Simulation summary

formula; space group; case; method; remark; substitution energy [eV]
AlB₂ (aluminum diboride); P6/mmm; Al-site Mn, 1 in 24; r2SCAN+rVV10; doubtful; -0.94
PbS (lead sulphide); P6₃/mmc; Pb-site In, 1 in 18; MACE-MPA-0 (machine-learned potential); -; 0.18
orthorhombic silicon diselenide; -; Si-site Mo, 1 in 12; r2SCAN meta-GGA; doubtful: it includes the strain energy of another functional's geometry; 1.68
WC-type tantalum mononitride; -; Ta-site Ga, 1 in 18; PET-OMAD-S (machine-learned potential); -; 3.29
La₆GeSe₅; C2/m; Se-site P (site 3 of 3), 1 in 15; r2SCAN meta-GGA; -; 0.65
Cd3SnS4; P4/mmm; P substituting for S (next to 5 Cd and 1 Sn), 1 in 16; r2SCAN+SOC; doubtful: it includes the strain energy of another functional's geometry; 1.40
Ga₃Al₄P₂As₅; R3m; As-site Se (site 1 of 5), 1 in 15; r2SCAN meta-GGA; -; 0.78
CaMn₂SnO₆; R3; Sn-site In, 1 in 4; GGA-PBEsol; -; -0.04